| Formula | Space group | System | Method | Result |
|---|---|---|---|---|
| Ruddlesden-Popper Sr2ZrO4 | I4/mmm | - | revTPSS | computed E_gap 3.3 eV |
| GaNi2Al | Fm-3m, cubic | - | DFT (PBEsol) | bulk elastic modulus 176 GPa |
| AlBP2 | P-6m2 | - | PBE+D3(BJ) | density 2.684 g/cm^3; mean distance to the closest neighbouring atom 2.096 Å; lattice parameter a 3.271 Å; c-axis lattice parameter 26.64 Å; ⟨d⟩ from the P site to its 3 NNs 2.118 Å |
| Nb4C3N | Pmm2, orthorhombic | - | DFT (r2SCAN) | density of states within about 0.4 eV of the Fermi energy 0.619 states/eV per atom; energy difference ΔE with respect to the Fmm2 ordered configuration -0.613 meV atom⁻¹ |
| Sn2SeTe3 | P3m1 | - | rVV10 | density of states within about 0.2 eV of the Fermi energy 0.626 states/eV per atom |
| Cd4SnSiO8 | I-4, tetragonal | - | DFT (PBEsol) | lattice parameter a 7.634 Å; c-axis lattice parameter 6.958 Å; density 5.933 g/cm^3; mean distance to the closest neighbouring atom 1.917 Å; shortest Si nearest-neighbour distance 1.657 Å; maximum first-shell Si–neighbour separation r_max 1.657 Å |
| Ag3Co3Sn2 | P4mm | - | AM05 | density of states within about 0.2 eV of the Fermi energy 1.176 states/eV per atom; DOS spin polarization near E_F -63.35 %; largest local spin magnetic moment μ_spin 1.562 μB |
| Ta3WC4 | C2/m, monoclinic | biaxially strained by +3% in the (001) plane | DFT (PBE) | density of states within about 0.2 eV of the Fermi energy 0.387 states/eV per atom; E_strained − E_unstrained 38.95 meV atom⁻¹; mean in-plane stress σ_∥ (positive = tensile) 18.36 GPa |